Computed values

V2CSb in P63/mmc
functional: r²SCAN
formation enthalpy: -0.35 eV atom⁻¹

rhombohedral TiCrO3 in R3c, #161
functional: r²SCAN
formation enthalpy: -2.78 eV atom⁻¹

tetragonal AlNb5Sb2 in I4/mcm, #140
functional: r2SCAN+rVV10
formation enthalpy: -0.39 eV atom⁻¹

Cd3SiAs3 in P2/c
functional: r2SCAN+rVV10
formation enthalpy: -0.12 eV atom⁻¹

tetragonal Ti4ScC4O in I4/m, #87
functional: r²SCAN
formation enthalpy: -1.42 eV atom⁻¹

cubic In4Na16SiTe12 in I23, #197
functional: HSE06
formation enthalpy: -0.84 eV atom⁻¹

orthorhombic AuRbCs8O in Cmcm, #63
functional: r²SCAN
formation enthalpy: -0.35 eV atom⁻¹

monoclinic Sn3In8Zn3N14 in P2_1, #4
functional: r2SCAN+rVV10
formation enthalpy: -0.14 eV atom⁻¹

orthorhombic PtBr2 in Pnnm, #58
functional: r²SCAN
formation enthalpy: -0.27 eV atom⁻¹
measured: PtBr2 (phase not stated): formation enthalpy = -82 kJ/mol (298 K)

hexagonal Cd2Ti in P6/mmm, #191
functional: optB86b-vdW
formation enthalpy: 0.07 eV atom⁻¹

hexagonal Al2Ca in P6/mmm, #191
functional: r2SCAN+rVV10
formation enthalpy: -0.28 eV atom⁻¹
measured: Al2Ca (Fd-3m): formation enthalpy = -100 kJ/mol

tetragonal GaHg2RbO4 in P4_2/n, #86
functional: r2SCANh
formation enthalpy: -1.03 eV atom⁻¹

monoclinic Ta2Se in C2/m, #12
functional: r²SCAN
formation enthalpy: -0.47 eV atom⁻¹

rhombohedral PbSr3Te4 in R-3m, #166
functional: r2SCAN+rVV10
formation enthalpy: -1.64 eV atom⁻¹

monoclinic CrFeBi2O6 in P2_1, #4
functional: r²SCAN
formation enthalpy: -1.64 eV atom⁻¹

half-Heusler ZrFeTe
functional: r²SCAN
formation enthalpy: -0.44 eV atom⁻¹